compound	system	functional	remark	reaction energy relative to isolated adsorbed species, without coadsorbate interactions [eV]
formation of one Al adatom and one surface-bound acac ligand from Al(acac) adsorbed on Ru(0001)	acac: acetylacetonate	rev-vdW-DF2	this method puts whole depositions too far uphill	0.89